| crystal | symmetry | case | theory | remark | surface energy [J/m2] |
|---|---|---|---|---|---|
| (11-20) ordered Mg0.5Hg0.5I surface | R-3m, no. 166 | 6.1 Å film | optPBE-vdW | doubtful: it includes the strain energy of another functional's geometry | 0.20 |